DFT results

Calculations on the (11-20) surface of InMnVF6 (P312) (5.5 Å film) with PBEsol+U (remark: doubtful: it includes the strain energy of another functional's geometry) yield a specific surface energy of 0.27 J m-2.
Calculations on spinel Co2GeO4 with DFT-LDA yield a near-Fermi-level density of states (DOS, window half-width ≈ 0.4 eV) of 0.646 states/eV per atom, a spin polarization P close to the Fermi level of -96.27 % and a maximum atom-resolved spin moment of 2.517 μ_B. Experiment gives it an ordered moment of 3.2 μB (spinel, for Co, neutron diffraction).
With TASK, we obtain for a Tl(Ga) center in La4Ga2Al (R-3m, rhombohedral) (1 out of 8) a near-Fermi-level density of states (DOS, window half-width ≈ 0.4 eV) of 0.760 states/eV per atom.
With r2SCAN meta-GGA, we obtain for the (11-20) surface of HfPo (P63/mmc) (3.7 Å film) a specific surface energy of 0.59 J m-2.
With r2SCAN+rVV10, we obtain for HfTaSe2Te2 (Cm, monoclinic) a cell parameter a of 14.59 Å, a cell parameter along the b axis of 3.706 Å, a c of 6.441 Å and a β (conventional cell) of 116.1 degrees.
Calculations on the (110) surface of Ag2CdGeSe2Te2 (Fmm2) (15.3 Å film) with HSE06 hybrid DFT yield an ionization potential (IP) of 5.59 eV.
With WC, we obtain for HfZrTiPd4As4 (P1, triclinic) a calculated gap between the highest occupied and lowest unoccupied levels of 0.000 eV.
With r2SCAN meta-GGA, we obtain for the (110) surface of Sb2OS2 (Cmc21) (14.8 Å film) (remark: doubtful: it includes the strain energy of another functional's geometry) a specific surface energy of 0.05 J m-2.
With mBEEF, we obtain for Ga substituting for Al in AgAlTe2 (I-42d) (1 in 8) (remark: doubtful: it includes the strain energy of another functional's geometry) a substitution energy E_sub of 0.51 eV.
With GGA-PBEsol, we obtain for the (001) surface plane of HfTi4C2N3 (C2/m, monoclinic) (9.7 Å thick) a near-Fermi-level density of states (DOS, window half-width ≈ 0.2 eV) of 0.381 states/eV per atom.
Calculations on CaNi2P4 (Fddd) with SevenNet-0 (machine-learned potential) yield an atomic volume of 16.5 Å3/atom.
Calculations on In4B4P2Sb3As3 (Fmm2, orthorhombic) with MS-PBEl yield a near-Fermi-level density of states (DOS, window half-width ≈ 0.4 eV) of 0.072 states/eV per atom.